YPS (space group Pnma), at 600 K
functional: DFT-r2SCAN
lattice thermal conductivity within one 100 nm grain (a): 2.9 W/(m K)
lattice thermal conductivity within one 100 nm grain (b): 3.7 W/(m K)
lattice thermal conductivity within one 100 nm grain (c): 1.5 W/(m K)

SrBiO3 (space group R-3c, No. 167)
functional: r2SCAN + SOC
remark: The undoped crystal's own electrons and holes change the coefficient by 10 μV/K or more up to 10²¹ per cm³ at 300 K, up to 10²¹ at 600 K and up to 10²¹ at 900 K, and the second set's often at heavier doping and lower temperature too. Those values hang on the overlap, and on giving electrons and holes the same relaxation time. r2SCAN can close a real gap. HSE06 gives these bands no gap
undoped conductivity over relaxation time (a, 300 K): 220 ×10¹⁸ per Ω m s
undoped conductivity over relaxation time (a, 600 K): 220 ×10¹⁸ per Ω m s
undoped conductivity over relaxation time (a, 900 K): 220 ×10¹⁸ per Ω m s
undoped conductivity over relaxation time (c, 300 K): 210 ×10¹⁸ per Ω m s
undoped conductivity over relaxation time (c, 600 K): 210 ×10¹⁸ per Ω m s
undoped conductivity over relaxation time (c, 900 K): 210 ×10¹⁸ per Ω m s

Zr2CuSb3 (space group P-4m2, No. 115)
functional: PBEsol + SOC
phonon energy below which half of the resistivity at 77 K lies: 12 meV

Ca2HfS4 (space group Cmmm, No. 65), at 300 K
functional: DFT-r2SCAN
cubic forces at classical thermal displacements percent of harmonic: 19
four phonon percent of heat carrying phonons scattering: 5
tunnelling percent of conductivity: 3

InS (space group I4/mmm, No. 139)
functional: DFT-r2SCAN
bulk modulus: 66 GPa

CH4CsN3 (space group Pnma)
functional: r2SCAN+rVV10
remark: without LO-TO splitting
top optical phonon: 3444 cm⁻¹

antifluorite Rb2S (space group Fm-3m, No. 225), at 300 K
functional: r2SCAN+rVV10
frequency below which heat is carried in 100 nm grains (50%): 47 cm-1
frequency below which heat is carried in 100 nm grains (90%): 78 cm-1

Ca2HfTiO6 (space group P2_1/c, No. 14)
functional: DFT-r2SCAN
rms displacement at 298 K (Ca, a): 0.082 Å
rms displacement at 298 K (Ca, b): 0.081 Å
rms displacement at 298 K (Ca, c): 0.085 Å
rms displacement at 298 K (Hf, a): 0.057 Å
rms displacement at 298 K (Hf, b): 0.056 Å
rms displacement at 298 K (Hf, c): 0.057 Å

Hf2Ge (space group I4/mcm, No. 140)
functional: DFT-r2SCAN
mean linear thermal expansion at 300 K: 7.6 ppm/K
mean linear thermal expansion from 300 to 1000 K: 7.9 ppm/K
fully quasi harmonic thermal expansion at 300 K: 7.9 ppm/K
mean Gruneisen parameter at 300 K: 1.53
thermal pressure at 300 K: 3.2 MPa/K
zero point swelling: 0.26 % of volume

Y2Ir2Cu (space group Immm, No. 71)
functional: DFT-r2SCAN
root mean square Fermi speed: 0.45 ×10⁶ m/s
coupling weighted logarithmic mean phonon energy: 11 meV
coupling weighted root mean square phonon energy: 13 meV
lambda times mean square phonon energy: 74 meV²
phonon energy below which half of lambda lies: 10 meV
highest phonon energy: 28 meV

Ga4SiO8 (space group C2/m, No. 12)
functional: DFT-r2SCAN
band edge's slope at 300 K (conduction edge at a fixed lattice): -0.27 meV/K
band edge's zero point shift (conduction edge at a fixed lattice): -181 meV
band edge's shift at 300 K (conduction edge at a fixed lattice): -222 meV

Ca3WO6 (space group P2_1/c, No. 14)
functional: DFT-r2SCAN
mean on site force constant (Ca): 137 N/m
mean on site force constant (W): 603 N/m
mean on site force constant (O): 201 N/m

SrCaZnP2 (space group Cmc21)
functional: r2SCAN + SOC
remark: The undoped crystal's own electrons and holes change the coefficient by 10 μV/K or more up to 10¹⁸ per cm³ at 600 K and up to 10¹⁹ at 900 K, and the second set's often at heavier doping and lower temperature too. Those values hang on the gap, and on giving electrons and holes the same relaxation time. r2SCAN usually makes a gap too narrow. HSE06 gives these bands a gap of 0.99 eV
undoped conductivity over relaxation time (c, 300 K): 1.7e-05 ×10¹⁸ per Ω m s
undoped conductivity over relaxation time (c, 600 K): 0.015 ×10¹⁸ per Ω m s
undoped conductivity over relaxation time (c, 900 K): 0.19 ×10¹⁸ per Ω m s

Sr3AlP3 (space group Cmce)
functional: r2SCAN and r2SCAN+rVV10
highest polar longitudinal frequency: 425 cm-1

Nd2AlO3N (space group I4mm)
functional: DFT-r2SCAN
remark: signs depend on the cell's orientation
ions' part of the Pockels coefficient (r51): -3.17 pm/V
ions' part of the Pockels coefficient (r33): 2.35 pm/V
ions' part of the Pockels coefficient (r13): -0.20 pm/V

RhSi (space group Pnma, No. 62)
functional: DFT-r2SCAN
rms displacement at 298 K (Rh, a): 0.053 Å
rms displacement at 298 K (Rh, b): 0.075 Å
rms displacement at 298 K (Rh, c): 0.058 Å
rms displacement at 298 K (Si, a): 0.063 Å
rms displacement at 298 K (Si, b): 0.069 Å
rms displacement at 298 K (Si, c): 0.065 Å

BaGa2As2O7 (space group R32), electrons
functional: HSE06 + SOC
Seebeck coefficient at 300 K (doping 1e+18 per cm³): -668 μV/K
Seebeck coefficient at 300 K (doping 1e+19 per cm³): -470 μV/K
Seebeck coefficient at 300 K (doping 1e+20 per cm³): -272 μV/K
Seebeck coefficient at 300 K (doping 1e+21 per cm³): -86 μV/K

W3Te4Se2 (space group P-6m2)
functional: r2SCAN+rVV10
volume: 24.7 Å³ per atom

ZnGaAsS (space group R3m), holes
functional: HSE06 + SOC
Seebeck coefficient at 900 K (doping 1e+18 per cm³): 591 μV/K
Seebeck coefficient at 900 K (doping 1e+19 per cm³): 396 μV/K
Seebeck coefficient at 900 K (doping 1e+20 per cm³): 220 μV/K
Seebeck coefficient at 900 K (doping 1e+21 per cm³): 89 μV/K

BiTa3O9 (space group P2_1/m, No. 11), conduction electrons
functional: HSE06 + SOC
highest power factor over relaxation time (300 K): 10 ×10¹⁰ W/(m K² s)
highest power factor over relaxation time (600 K): 12 ×10¹⁰ W/(m K² s)
highest power factor over relaxation time (900 K): 13 ×10¹⁰ W/(m K² s)

W2NiB2 (space group Immm, No. 71)
functional: PBEsol + SOC
plasma energy: 2.4 eV
root mean square Fermi speed: 0.29 ×10⁶ m/s
states of both spins at Fermi level: 0.25 per eV per atom
electron phonon coupling lambda: 0.22
transport electron phonon coupling: 0.23
phonon energy below which half of the transport coupling lies: 21 meV

Y2TeS2 (space group Immm)
functional: r2SCAN+rVV10
rms displacement along one axis at 0 K (Y): 0.040 Å
rms displacement along one axis at 0 K (Te): 0.052 Å
rms displacement along one axis at 0 K (S): 0.051 Å

TbVO4 (space group I4_1/amd, No. 141)
functional: DFT-r2SCAN
static permittivity: 10.9

CuBSeS (space group Cc, No. 9)
functional: DFT-r2SCAN
electron Frohlich coupling: 0.162
electron polaron binding: 9.2 meV
electron polaron mass: 0.45 m_e
hole Frohlich coupling: 0.180
hole polaron binding: 10 meV
hole polaron mass: 0.45 m_e